Calculated properties

At the HSE06 ΔSCF on r²SCAN+rVV10 geometries level, a surface O atom (bonded to 3 Hf, and to Zr of the adsorbate; 0.5 Å below the adsorbate-free surface's top heavy atom; one of 2 alike) beside the adsorbed product of the step Zr(NMe2)4 → Zr(NMe2)3* + NMe2* on HfO₂(1̄11) (monoclinic, clean surface) (adsorbate coverage of 0.76 per nm²) (remark: its lab check passed, but had no case like this; the product may have lower forms) shows a binding energy E_b of the oxygen 1s level with respect to the vacuum level of the surface without adsorbates (calibrated to one measured line) of 535.48 eV and an O 1s CLS relative to the substrate component of 0.00 eV.
According to r²SCAN ΔSCF on r²SCAN+rVV10 geometries, an O atom (bonded to N, and to Ta of the surface) of intact adsorbed NO on distorted cubic TaN(100) without adsorbates (adsorbate coverage of 0.65 per nm²) (remark: its lab check passed, but had no case like this; the thin slab distorts; the surface is metastable, as it has a lower form; the slab is probably too thin, so it may be 0.4 eV off; a bond of the surface opens) has an O 1s core-level binding energy (CLBE, Fermi-level reference, aligned to one measured peak) of 531.91 eV.
At the PBEsol ΔSCF on r²SCAN+rVV10 geometries level, a surface O atom (bonded to Zn, and to Si of the adsorbate; accepting an H bond from O; level with the adsorbate-free surface's top heavy atom) beside the adsorbed product of the step O-H* + SiCl4 → O-SiCl3* + HCl on hydroxylated wurtzite ZnO(10-10), with 3.0 terminal OH, 3.0 bridging OH and 3.0 H2O per nm² (coverage 0.75 per nm²) (remark: its lab check passed, but had no case like this; the product may have lower forms) shows a binding energy E_b of the oxygen 1s level with respect to the vacuum level of the surface without adsorbates (calibrated to one measured line) of 535.78 eV and an O 1s CLS relative to the substrate component of 0.73 eV.
At the HSE06 ΔSCF on r²SCAN+rVV10 geometries level, a surface O atom (bonded to H and Si, and to Fe of the adsorbate; level with the adsorbate-free surface's top heavy atom) beside the adsorbed product of the step O-Fe(C5H5)* + O3 → O-Fe(C5H5O3)* (earlier: FeCp2 binds at O-H and loses Cp as CpH) on α-cristobalite SiO2(101) with 4.9 single silanols per nm² (coverage 0.61 per nm²) (remark: its lab check passed, but had no case like this; the product may have lower forms; less sure, as electrons probably drifted into a level that the hole pulls down) shows a binding energy E_b of the oxygen 1s level with respect to the vacuum level of the surface without adsorbates (calibrated to one measured line) of 539.37 eV and an O 1s CLS relative to the substrate component of 1.42 eV.
According to r²SCAN ΔSCF on r²SCAN+rVV10 geometries, a surface O atom (bonded to 2 Ga, and to Si of the adsorbate; 0.2 Å above the adsorbate-free surface's top heavy atom) beside reacted SiMe2(NMe2)2 (split into C4H12NSi (on Ga and O) and C2H6N (on Ga)) on bare (010)-oriented β-Ga₂O₃ surface (adsorbate coverage of 0.73 per nm²) (remark: its lab check passed, but had no case like this; the surface is metastable, as it has a lower form; other products may be lower) has a binding energy E_b of the oxygen 1s level with respect to the vacuum level of the surface without adsorbates (calibrated to one measured line) of 537.55 eV, an O 1s CLS relative to the substrate component of 1.21 eV, an initial-state part of BE(O 1s) − BE(substrate O 1s) of 1.06 eV and a final-state term of ΔE_B(O 1s) relative to the substrate peak of 0.15 eV.
At the RPBE ΔSCF on r²SCAN+rVV10 geometries level, a surface O atom (bonded to 3 W, and to Hf of the adsorbate; 0.1 Å above the adsorbate-free surface's top heavy atom; one of 2 alike) beside reacted HfCl4 (split into Cl3Hf (on O and W) and Cl (on W)) on (110) surface of tungsten with a 2×1 superstructure of oxygen in threefold hollows at half-monolayer coverage (adsorbate coverage of 0.88 per nm²) (remark: its lab check passed, but had no case like this; other products may be lower) shows an O 1s core-level binding energy (CLBE, Fermi-level reference, aligned to one measured peak) of 531.18 eV.
At the r²SCAN ΔSCF on r²SCAN+rVV10 geometries level, a surface O atom (bonded to 2 Al, and to In of the adsorbate; 0.5 Å below the adsorbate-free surface's top heavy atom) beside intact adsorbed InMe3 on bare a-Al₂O₃ (adsorbate coverage of 0.90 per nm²) (remark: its lab check passed, but had no case like this; one small patch, and a learned potential made the glass; partly dissociated, with a bond stretched by over 18%; at best metastable, as a reacted form is lower) shows a binding energy E_b of the oxygen 1s level with respect to the vacuum level of the surface without adsorbates (calibrated to one measured line) of 536.27 eV, an O 1s CLS relative to the substrate component of -0.61 eV, an initial-state part of BE(O 1s) − BE(substrate O 1s) of -0.28 eV and a final-state term of ΔE_B(O 1s) relative to the substrate peak of -0.33 eV.
According to PBEsol ΔSCF on r²SCAN+rVV10 geometries, a surface O atom (bonded to 3 Zr, and to Hf of the adsorbate; 1.7 Å below the adsorbate-free surface's top heavy atom) beside the adsorbed product of the step O-H* + Hf(NEtMe)4 → O-Hf(NEtMe)3* + HNEtMe on (1̄11)-oriented monoclinic ZrO₂ with a hydroxylated surface holding 2.3 terminal OH, 2.3 bridged OH and 2.3 H₂O per square nanometre (adsorbate coverage of 0.75 per nm²) (remark: its lab check passed, but had no case like this; the product may have lower forms) has a binding energy E_b of the oxygen 1s level with respect to the vacuum level of the surface without adsorbates (calibrated to one measured line) of 534.64 eV and an O 1s CLS relative to the substrate component of -0.01 eV.
According to LAK ΔSCF on r²SCAN geometries, an O atom (bonded to 3 Hf at 2.04 to 2.13 Å; 2.6 Å from the defect's centre; 3.8 Å into the monoclinic HfO2(010) from the electrode's outer plane) at interstitial H (1.6 Å into the monoclinic HfO2(010) from the electrode's outer plane) in a stack of monoclinic HfO₂(010) sandwiched between Mo(110) electrodes with 5.6 additional O atoms/nm² (remark: atoms' shifts narrowly missed their lab check; one small model of the interface; the oxide's binding energies are probably too high) has an O 1s XPS peak position in binding energy (E_F = 0, calibrated to one measured peak) of 530.59 eV.
At the RPBE ΔSCF on r²SCAN+rVV10 geometries level, an O atom (bonded to C and Hf; one of 2 alike) of intact adsorbed Hf(OtBu)4 on clean Cu(111) (adsorbate coverage of 0.67 per nm²) (remark: its lab check passed, but had no case like this) shows an O 1s core-level binding energy (CLBE, Fermi-level reference, aligned to one measured peak) of 530.98 eV.
At the PBEsol ΔSCF on r²SCAN geometries level, an O atom (bonded to 4 Hf at 2.11 to 2.37 Å; 3.7 Å from the defect's centre; 4.3 Å into the monoclinic HfO2(001) from the electrode's outer plane) at H on O's site (1.6 Å into the monoclinic HfO2(001) from the electrode's outer plane) in a stack of monoclinic HfO₂(001) film with Ti₃AlC(001) top and bottom electrodes (remark: atoms' shifts narrowly missed their lab check; one small model of the interface; the stack's own moments are left out; the oxide's binding energies are probably too high) shows an O 1s XPS peak position in binding energy (E_F = 0, calibrated to one measured peak) of 531.75 eV.
At the PBEsol ΔSCF on r²SCAN+rVV10 geometries level, a surface O atom (bonded to 3 Ir, and to Si of the adsorbate; 0.3 Å above the adsorbate-free surface's top heavy atom) beside intact adsorbed SiBr4 on (111) surface of iridium with 25% of its fcc hollows occupied by oxygen in a 2×2 superstructure (adsorbate coverage of 0.98 per nm²) (remark: its lab check passed, but had no case like this; at best metastable, as a reacted form is lower) shows an O 1s core-level binding energy (CLBE, Fermi-level reference, aligned to one measured peak) of 530.52 eV.
According to PBEsol ΔSCF on r²SCAN+rVV10 geometries, an O atom (bonded to C, and to 2 La of the surface) of intact adsorbed acetic acid on unfunctionalized (0001) face of hexagonal La₂O₃ (adsorbate coverage of 0.83 per nm²) (remark: its lab check passed, but had no case like this; at best metastable, as a reacted form is lower; a little less sure, as it converged slowly) has a binding energy E_b of the oxygen 1s level with respect to the vacuum level of the surface without adsorbates (calibrated to one measured line) of 535.03 eV.
At the HSE06 ΔSCF on r²SCAN+rVV10 geometries level, a surface O atom (bonded to Al, and to W of the adsorbate; level with the adsorbate-free surface's top heavy atom) beside the adsorbed product of the step O-H* + WF6 → O-WF5* + HF on AlN(101̄0) with one OH on each surface Al atom and one H on each surface N atom (adsorbate coverage of 1.08 per nm²) (remark: its lab check passed, but had no case like this; the surface is metastable, as it has a lower form; the product may have lower forms) shows a binding energy E_b of the oxygen 1s level with respect to the vacuum level of the surface without adsorbates (calibrated to one measured line) of 537.11 eV.
At the PBEsol ΔSCF on r²SCAN+rVV10 geometries level, a surface O atom (bonded to H and Sn, and to Ga of the adsorbate; donating an H bond to O; 0.1 Å above the adsorbate-free surface's top heavy atom) beside the adsorbed product of the step O-H* + GaMe3 → O-GaMe2* + CH4 on hydroxylated rutile SnO2(110), with 4.7 terminal OH and 4.7 bridging OH per nm² (coverage 0.78 per nm²) (remark: its lab check passed, but had no case like this; the product may have lower forms) shows a binding energy E_b of the oxygen 1s level with respect to the vacuum level of the surface without adsorbates (calibrated to one measured line) of 537.14 eV and an O 1s CLS relative to the substrate component of 1.19 eV.
At the r²SCAN ΔSCF on r²SCAN+rVV10 geometries level, an O atom (in CH3O; bonded to C, and to Si of the surface) of reacted HCHO (turned into CH3O (with H from the slab, on Si)) on H/Si₀.₅Ge₀.₅(100)-(2×1) with two H per dimer, one on each atom (adsorbate coverage of 0.82 per nm²) (remark: one random arrangement of the alloy; other products may be lower) shows a binding energy E_b of the oxygen 1s level with respect to the vacuum level of the surface without adsorbates (calibrated to one measured line) of 536.42 eV.